DFT results

orthorhombic Sr₂Ge | G0W0 from r²SCAN, with spin-orbit coupling where it matters, at 300 K | p-type DOS effective mass m_d* at the G₀W₀ level: 1.38 mₑ
zinc-blende InP (F-43m) | G0W0 from r²SCAN, with spin-orbit coupling where it matters, at 300 K | p-type DOS effective mass m_d* at the G₀W₀ level: 0.89 mₑ
orthorhombic Bi₂GeO₅ (Cmc2₁) | G0W0 from r²SCAN, with spin-orbit coupling where it matters, at 300 K | p-type DOS effective mass m_d* at the G₀W₀ level: 2.54 mₑ
rhombohedral ScInTe₃ (R3m), start: r²SCAN, carriers: holes | G0W0 from r²SCAN, with spin-orbit coupling where it matters, at 300 K | p-type DOS effective mass m_d* at the G₀W₀ level: 0.67 mₑ
tetragonal Al₂GeSe (P-4m2) | G0W0 from r²SCAN, with spin-orbit coupling where it matters, at 300 K | p-type DOS effective mass m_d* at the G₀W₀ level: 0.67 mₑ
WZ AlAs | G0W0 from r²SCAN, with spin-orbit coupling where it matters, at 300 K | p-type DOS effective mass m_d* at the G₀W₀ level: 0.55 mₑ
rutile GeO2 (P42/mnm), start: r²SCAN, carriers: holes | G0W0 from r²SCAN, with spin-orbit coupling where it matters, at 300 K | p-type DOS effective mass m_d* at the G₀W₀ level: 1.41 mₑ
rhombohedral MgTiN₂ (R-3m) | G0W0 from r²SCAN, with spin-orbit coupling where it matters, at 300 K | p-type DOS effective mass m_d* at the G₀W₀ level: 0.82 mₑ
cubic Mg₃ZnO₄ (Pm-3m) | G0W0 from r²SCAN, with spin-orbit coupling where it matters, at 300 K | p-type DOS effective mass m_d* at the G₀W₀ level: 5.53 mₑ
hexagonal SrIn₂P₂ (P6₃/mmc) | G0W0 from r²SCAN, with spin-orbit coupling where it matters, at 300 K | p-type DOS effective mass m_d* at the G₀W₀ level: 0.31 mₑ
wurtzite AlN (P63mc) | G0W0 from r²SCAN, with spin-orbit coupling where it matters, at 300 K | p-type DOS effective mass m_d* at the G₀W₀ level: 1.70 mₑ
orthorhombic Cs₂HfO₃ (Cmcm) | G0W0 from r²SCAN, with spin-orbit coupling where it matters, at 300 K | p-type DOS effective mass m_d* at the G₀W₀ level: 4.78 mₑ
rhombohedral LaGaO₃ (R-3c) | G0W0 from r²SCAN, with spin-orbit coupling where it matters, at 300 K | p-type DOS effective mass m_d* at the G₀W₀ level: 7.07 mₑ
tetragonal Sr₂Ca₂Bi₂O (I4/mmm) | G0W0 from r²SCAN, with spin-orbit coupling where it matters, at 300 K | p-type DOS effective mass m_d* at the G₀W₀ level: 0.34 mₑ
scheelite-type HfGeO₄ | G0W0 from r²SCAN, with spin-orbit coupling where it matters, at 300 K | p-type DOS effective mass m_d* at the G₀W₀ level: 6.77 mₑ
monoclinic Zn(N₃)₂ (C2) | G0W0 from r²SCAN, with spin-orbit coupling where it matters, at 300 K | p-type DOS effective mass m_d* at the G₀W₀ level: 2.41 mₑ
monoclinic Mg₂Cd₂Te₃Se (C2) | G0W0 from r²SCAN, with spin-orbit coupling where it matters, at 300 K | p-type DOS effective mass m_d* at the G₀W₀ level: 0.73 mₑ
rhombohedral GaS (R-3m), start: r²SCAN, carriers: holes | G0W0 from r²SCAN, with spin-orbit coupling where it matters, at 300 K | p-type DOS effective mass m_d* at the G₀W₀ level: 1.07 mₑ
ilmenite-type ZnTiO₃ (R-3) | G0W0 from r²SCAN, with spin-orbit coupling where it matters, at 300 K | p-type DOS effective mass m_d* at the G₀W₀ level: 6.17 mₑ
Zr3SnO8 (P1), start: r²SCAN, carriers: holes | G0W0 from r²SCAN, with spin-orbit coupling where it matters, at 300 K | p-type DOS effective mass m_d* at the G₀W₀ level: 5.87 mₑ
monoclinic Ag₂HgGeSeS₃ (Cm) | G0W0 from r²SCAN, with spin-orbit coupling where it matters, at 300 K | p-type DOS effective mass m_d* at the G₀W₀ level: 1.45 mₑ
trigonal Ba₃Ga₃TaSi₂O₁₄ (P321) | G0W0 from r²SCAN, with spin-orbit coupling where it matters, at 300 K | p-type DOS effective mass m_d* at the G₀W₀ level: 6.18 mₑ
Zr3GeO8 (I-42m) | G0W0 from r²SCAN, with spin-orbit coupling where it matters, at 300 K | p-type DOS effective mass m_d* at the G₀W₀ level: 3.62 mₑ
MgO | G0W0 from r²SCAN, with spin-orbit coupling where it matters, at 300 K | p-type DOS effective mass m_d* at the G₀W₀ level: 3.54 mₑ
KMgBO3 (P213) | G0W0 from r²SCAN, with spin-orbit coupling where it matters, at 300 K | p-type DOS effective mass m_d* at the G₀W₀ level: 18.14 mₑ
cubic Ga₇AlP₈ (F-43m) | G0W0 from r²SCAN, with spin-orbit coupling where it matters, at 300 K | p-type DOS effective mass m_d* at the G₀W₀ level: 0.98 mₑ
trigonal CaMg₂N₂ (P-3m1), start: r²SCAN, carriers: holes | G0W0 from r²SCAN, with spin-orbit coupling where it matters, at 300 K | p-type DOS effective mass m_d* at the G₀W₀ level: 1.81 mₑ
hexagonal perovskite Ba₅Ta₄O₁₅ | G0W0 from r²SCAN, with spin-orbit coupling where it matters, at 300 K | p-type DOS effective mass m_d* at the G₀W₀ level: 4.60 mₑ
RbTiTaO5 (Pnma) | G0W0 from r²SCAN, with spin-orbit coupling where it matters, at 300 K | p-type DOS effective mass m_d* at the G₀W₀ level: 18.38 mₑ
tetragonal RbInTe₂ (I4/mcm) | G0W0 from r²SCAN, with spin-orbit coupling where it matters, at 300 K | p-type DOS effective mass m_d* at the G₀W₀ level: 0.73 mₑ
monoclinic Ag₄HgGe₂S₇ (Cc) | G0W0 from r²SCAN, with spin-orbit coupling where it matters, at 300 K | p-type DOS effective mass m_d* at the G₀W₀ level: 2.22 mₑ
orthorhombic SrCaPb (Pnma) | G0W0 from r²SCAN, with spin-orbit coupling where it matters, at 300 K | p-type DOS effective mass m_d* at the G₀W₀ level: 0.47 mₑ